Simulation summary

* calcium triphosphide (CaP3), thin (110)-oriented layer, roughly 11 Å in thickness, outermost P sites occupied by As: r2SCAN density of electronic states g(E) within roughly 0.2 eV on either side of the Fermi level 0.413 states/eV per atom
* intermetallic RhCo(1 1 0) slab (#141), film 7.7 angstroms in thickness: r2SCAN density of electronic states g(E) within roughly 0.2 eV on either side of the Fermi level 0.894 states/eV per atom, spin polarization P close to the Fermi level -57.86 %, maximum local spin moment 2.291 Bohr magnetons
* BaCa (P4/nmm), (100) surface, 7.0 Å film: r2SCAN+SOC density of electronic states g(E) within roughly 0.2 eV on either side of the Fermi level 1.399 states/eV per atom
* intermetallic CaGa2Sn(0 0 1) slab (#62), film 11.3 angstroms in thickness: r2SCAN (remark: doubtful) density of electronic states g(E) within roughly 0.2 eV on either side of the Fermi level 0.379 states/eV per atom